Simulation summary

Q: What does HSE06 give for SrCaTi₂O₆ (Pmn2₁, orthorhombic) (on the lattice of SrCaZr2O6)?
A: The theoretical band gap is 4.12 eV.

Task: estimate the HSE06 result for CaNiSi₃ (Cmmm, orthorhombic).
Answer: theoretical band gap 0.00 eV

Task: estimate the r2SCAN result for Ti₅Al (Cmmm, orthorhombic) (-0.8% biaxial strain in the (001) plane) (remark: doubtful: the average over energy may be far from the value at the Fermi level itself, and can even change the other way).
Answer: DOS within ~0.2 eV of EF 1.185 states/eV per atom

Q: What does r2SCAN+D4 give for C₃Cl₃N₃ (C2/c, monoclinic)?
A: The conduction-band effective mass is 2.36 m_e.

Task: estimate the PBEsol result for Co4Pt3 (I4/mmm) (remark: doubtful: the cell is unstable against strain in DFT).
Answer: bulk modulus B0 255 GPa

Task: estimate the HSE06 result for Y4AsSb2Se (Cmmm) (remark: doubtful: it includes the strain energy of another functional's geometry).
Answer: relative energy E_rel (reference: P2/m ordering) 14.42 meV/atom

Q: What does PBEsol give for YHfIr₂ (P4/mmm, tetragonal)?
A: The heat of formation is -0.83 eV atom⁻¹.

Q: What does PET-OMat-S (machine-learned potential) give for Sc₂Ni₆B (Fm3̄m, cubic)?
A: The lowest zone-center optical phonon frequency (negative if imaginary) is 110.2 cm⁻¹.

Q: What does r2SCAN give for HfMoSn2S8 (C2/m) (-0.8% biaxial strain in the (001) plane)?
A: The DOS within ~0.4 eV of EF is 0.431 states/eV per atom, the strain energy is 1.032 meV/atom and the average in-plane normal stress (+ tensile, − compressive) is -0.821 GPa.

Q: What does r2SCAN+D3(BJ) give for C₂₈H₂₄N₂O₄S₄ (P1̄, triclinic) (at 3 GPa) (remark: doubtful)?
A: The mh* (harmonic average over directions) is 6.702 m_e.

Q: What does SevenNet-l3i5 (machine-learned potential) give for Ca₂SF₂ (P3̄m1, trigonal)?
A: The volume is 17.7 Å³ per atom.

Q: What does HSE06 give for CuNiO₂ (I4₁22, tetragonal) (+1% biaxial strain in the (100) plane)?
A: The volume is 10.3 Å³ per atom.